Calculated properties

InSiTe3 in P-31m by r2SCAN+D3(BJ) -> cell length a 7.082 Å, unit-cell parameter c 7.188 Å
alpha-WP2, W-site vanadium, x_V = 8.33% by DFT (r2SCAN) -> cell length a 8.484 Å, cell length b 3.186 Å, unit-cell parameter c 7.435 Å, average bond length at the dopant site (11 nearest neighbors) 2.654 Å, change in average atomic volume -0.539 %
VCl3 in C2/m by rVV10 -> cell length a 6.046 Å, cell length b 10.30 Å, unit-cell parameter c 6.120 Å, mass density 2.909 g cm⁻³, average nearest-neighbor distance 2.388 Å, interaxial angle β in the conventional cell 109.5 ° [experiment: VCl3 (R-3): density 2.82 g/cm³ (293 K, pyknometry)]
RhGaSe3, isolated sheet by DFT (r2SCAN) -> cell length a 3.762 Å, cell length b 6.348 Å, thickness d from the bottommost to the topmost atom 6.883 Å
Ta4SiSe8 in F-43m, Si-site Bi, 1 in every 4 substituted by DFT (r2SCAN) -> cell length a 10.48 Å, average bond length at the dopant site (4 nearest neighbors) 2.778 Å, change in average atomic volume 2.267 %
RuPtP in F-43m by DFT (r2SCAN) -> cell length a 5.571 Å, mass density 12.57 g cm⁻³, average nearest-neighbor distance 2.412 Å, min. internuclear distance 2.412 Å
Fe4RhPt in F-43m by DFT (r2SCAN) -> cell length a 6.749 Å
AuSnAs in P3m1, Sn-site Pb, 1 in every 9 substituted by DFT (r2SCAN) -> cell length a 3.959 Å, unit-cell parameter c 4.846 Å, average bond length at the dopant site (6 nearest neighbors) 2.912 Å, change in average atomic volume 0.965 %
Rh2AgGa2 in P4/mbm by DFT (r2SCAN) -> cell length a 7.125 Å, unit-cell parameter c 2.909 Å
La2Zn2In in P4/mbm by DFT (r2SCAN) -> cell length a 7.300 Å, unit-cell parameter c 4.801 Å
Ge15Si in Fmm2 by DFT (r2SCAN) -> cell length a 8.010 Å, cell length b 8.011 Å, unit-cell parameter c 22.56 Å
SrReO3 in C2/m, Sb substituting for Re, 1 in 6 by hybrid DFT (HSE06) -> cell length a 12.93 Å, cell length b 5.776 Å, unit-cell parameter c 4.264 Å, average bond length at the dopant site (5 nearest neighbors) 2.108 Å, change in average atomic volume 1.743 %